DFT results

Within GGA-PBEsol, the (21-31) surface of LaPd2Cd3 (P6/mmm) is found to have a surface energy σ of 1.0 J/m^2.